Computed values

formula & symmetry & case & method & remark & result \\
\hline
amorphous Al2O3 with 7.2 OH per nm² & - & reaction O-H* + ZnEt2 → O-ZnEt* + C2H6 (ZnEt2 = diethylzinc), 1.11 nm² cell, gas at 10 Pa & transition-state theory on HSE06-D3(BJ)//r2SCAN+rVV10 & r2SCAN+rVV10 missed its lab check on sticking probabilities; one patch of a glass that a learned potential made; the slab has a lower form & log10 of the net rate per site in s⁻¹ at 150 °C, ignoring competing reactions 4.4; log10 of the net rate per site in s⁻¹ at 250 °C, ignoring competing reactions 4.3; log10 of the net rate per site in s⁻¹ at 350 °C, ignoring competing reactions 3.9; log10 of the net rate per site in s⁻¹ at 450 °C, ignoring competing reactions 3.4 \\
rocksalt-structured AlN with substitutional Y at a cation fraction of 8.33% & - & σ = 0, single SQS configuration, Al44Y4N48 & r2SCAN+rVV10 & the same calculation in HSE06 missed its lab check & computed energy band gap (counting any defect levels) 3.41 eV \\
one additional Cl atom incorporated in an amorphous TaN matrix & - & mean of the supercells, without zero-point correction & r2SCAN & not checked against measurements; an unconverged hop may be higher; the glass itself settled at a saddle, which makes this unsure; leaves out a cell with no converged saddle; for H in metallic glasses such barriers are mostly above the measured ones; a learned potential made the glass & activation energy Qp for permeation from gaseous Cl2 on a per-atom basis 3.97 eV \\
gaseous IrOF2 & - & name: difluorooxoiridium & PBE0-D3(BJ)//ωB97X-D3(BJ) & not checked against measurements & vertical ionisation energy (VIE) 10.78 eV; adiabatic IP 10.49 eV; vertical electron affinity 2.02 eV; adiabatic electron affinity (EA_a) 2.86 eV; vertical detachment energy of the anion 3.45 eV \\
the gas-phase dissociative electron attachment e⁻ + CH2FCHF → C2H3F + F⁻ & - & parent molecule: 1,2-difluoroethyl radical & PBE0-D3(BJ)//ωB97X-D3(BJ) & not checked against measurements & 0 K thermochemical limit for the reaction -1.13 eV \\
MeSH adsorbed on Si(100)-(2×1), with one H on each dimer atom & - & molecular adsorption, coverage 0.85 nm⁻² & HSE06-D3//r2SCAN+rVV10 & not checked against measurements & E_ads (negative for stable adsorption) -0.34 eV \\
2H-MoSe2 & P63/mmc, no. 194 & Br-on-Se substitution & HSE06 & - & distance between Br and its nearest neighbor Mo in the 0 charge state 2.58 Å; displacement of Br from the lattice site in charge state 0 0.12 Å; distance between Br and its nearest neighbor Mo in the -1 charge state 2.66 Å; displacement of Br from the lattice site in charge state -1 0.15 Å \\
the product complex of the gas-phase silylation WBr5 + Si2H6 → W(SiH3)Br4 + SiH3Br & - & doublet & r2SCAN-D4//ωB97X-D3(BJ) & not checked against measurements; strong spin-orbit coupling is left out & enthalpy change from the free reactants at 298 K -21.9 kJ mol⁻¹ \\
the reaction H2* + F* → HF* + H* on Mo(110) & - & - & RPBE//rev-vdW-DF2 & not checked against measurements & reaction energy with each species adsorbed separately 0.51 eV \\
beta-Si3N4 & P63/m & interstitial O, charge +1, spin 1/2, about C1 symmetry, nucleus: O with 1 N at 1.30 Å and 1 Si at 1.66 Å, part of the defect, 1.3 Å from the atom with the most spin & r2SCAN on HSE06 geometries & - & ¹⁷O quadrupole coupling constant -11.7 MHz; N↑ − N↓ in the atom's Voronoi cell 0.210 electrons \\
gaseous TiF(OH)⁻ & - & doublet, anion of: fluoro(hydroxo)titanium & ωB97X-D3(BJ) & - & vibrational wavenumber in the harmonic approximation (mode 2 out of 6, lowest first) 273 cm-1; vibrational wavenumber in the harmonic approximation (mode 3 out of 6, lowest first) 278 cm-1; vibrational wavenumber in the harmonic approximation (mode 4 out of 6, lowest first) 552 cm-1; vibrational wavenumber in the harmonic approximation (mode 5 out of 6, lowest first) 678 cm-1; vibrational wavenumber in the harmonic approximation (mode 6 out of 6, lowest first) 4054 cm-1 \\
4H-SiC & P63mc, no. 186 & Pd-on-Si substitution, 2b site, CN = 4 (C), d_avg = 1.89 Å & r2SCAN & the spin is unsure & Pd site-projected magnetic moment inside the PAW augmentation sphere, defect charge 0 0.60 μ_B; Pd site-projected magnetic moment inside the PAW augmentation sphere, defect charge -1 0.97 μ_B; Pd site-projected magnetic moment inside the PAW augmentation sphere, defect charge -2 0.71 μ_B \\
amorphous InGaZnO4 of low density (5.53 g/cm³) & - & Ga atom (bonded to 4 O at 1.82 to 1.87 Å), defect-free, quenched sample 5 & r2SCAN with semicore states & such values missed their lab check; a learned potential made the glass & ⁷¹Ga quadrupole coupling C_Q (eQV_zz/h) 19.8 MHz \\
Al(C2H5)3* + TiF4* -> Al(C2H5)3F* + TiF3* on γ-TiAl(110) with Al termination & - & - & rev-vdW-DF2 & this method puts whole depositions too far uphill & reaction energy with each species adsorbed separately 0.56 eV \\
gaseous TiCl3(OMe2) & - & name: trichloro(dimethyl ether)titanium & ωB97M-V//ωB97X-D3(BJ) & not checked against measurements & adiabatic electron affinity (EA_a) 1.56 eV \\
AlN(0001) with every outermost Al atom capped, 75% by NH2 and 25% by NH3 & - & reaction Mo(MeCp)(CO)2(NO) → Mo(MeCp)(CO)(NO)* + CO (Mo(MeCp)(CO)2(NO) = dicarbonyl(methylcyclopentadienyl)(nitrosyl)molybdenum), in-plane cell area 1.00 nm² & HSE06-D3(BJ)//r2SCAN+rVV10 & r2SCAN+rVV10 missed its lab check on barriers; the polar slab has an unscreened field & activation barrier from the adsorbed state 1.72 eV; energy of the transition state with respect to the separated reactants 0.98 eV \\
gaseous CoS2 & - & name: cobalt disulfide & binary-encounter-Bethe (BEB) theory on Hartree-Fock orbitals with an ωB97M-V threshold & not checked against measurements; Hartree-Fock's electronic state may differ from DFT's; a ground state's spin is unsure & total EI cross section (10 eV) 0.167 Å²; total EI cross section (12 eV) 0.921 Å²; total EI cross section (15 eV) 2.74 Å²; total EI cross section (20 eV) 5.17 Å²; total EI cross section (30 eV) 8.10 Å²; total EI cross section (50 eV) 10.1 Å² \\
O replacing B next to a vacant N site in a free-standing h-BN monolayer & - & - & r2SCAN+rVV10 + SOC & the electrons may not be bound; an unsure charge correction; such values missed their lab check & (1-/2-) double acceptor level above the valence band 6.05 eV; CTL (-1/-2) w.r.t. vacuum 0.01 eV \\
ferroelectric orthorhombic (Pca2_1) Hf0.5Zr0.5O2(111) sandwiched between short-circuited Rh(111) electrodes & - & 6 cation planes thick, ordered alloy, fcc Rh strained to fit the film, abrupt single-domain model, polarization counted from cubic fluorite, polarized from bottom to top, with one O vacancy just above cation plane 5 from the bottom (by its place in the cubic fluorite), on a site that is fourfold in the bulk, one per 45 Å², neutral cell & r2SCAN+rVV10 & not checked against measurements & formation energy of a vacancy with respect to O2 at 0 K, without correction 5.83 eV; ΔNe (Bader, defect to bottom electrode's own atoms) 0.11; net electrons gained by the top electrode's host atoms from the defect (QTAIM) 0.52 \\
alpha-quartz SiO2 & P3221 & P on O's site, net spin 1 μB at charge 0 and 0 μB at charge -1 & r2SCAN & such energies were too low in their lab check & vertical photoluminescence energy for electron capture at charge 0 1.57 eV; vertical defect-to-conduction-band transition energy, initial charge -1 3.52 eV; classical (Franck-Condon) emission energy for radiative hole capture at charge -1 3.08 eV; vertical hole photoionization energy of the defect in charge state 0 5.04 eV \\
the reaction Pt(CH2CHCH2)2(g) + H2(g) → Pt(s) + 2 CH3CHCH2(g) & - & - & ωB97M-V with measured sublimation enthalpies & this method missed its lab check & reaction enthalpy ΔH at T = 298 K -2.32 eV \\
trigonal YOF & - & In-on-Y substitution & DD-RSH-CAM & this charge state isn't settled & distance between In and its nearest neighbor O in the -2 charge state 2.43 Å; displacement of In from the lattice site in charge state -2 0.02 Å \\
clean (001) face of TiSi2 in the C54 structure & - & surface Ti atom (bonded to H and 7 Si, and to N and Si of the adsorbate; 0.1 Å above the adsorbate-free surface's top heavy atom) beside reacted trisilylamine (split into H8NSi3 (on Si and Ti) and H (on Si and Ti)), surface coverage 0.64 nm⁻² & RPBE ΔSCF on r2SCAN+rVV10 geometries & its lab check passed, but had no case like this; the thin slab distorts; the surface is metastable, as it has a lower form; other products may be lower & titanium 2p3/2 core-electron binding energy shift (ΔCEBE) from the same level in the substrate 0.59 eV \\
gas-phase ion-pair formation e⁻ + AlMeCl → AlCl⁺ + CH3⁻ + e⁻ & - & - & ωB97M-V//ωB97X-D3(BJ) & not checked against measurements & 0 K thermochemical limit for the reaction 10.56 eV \\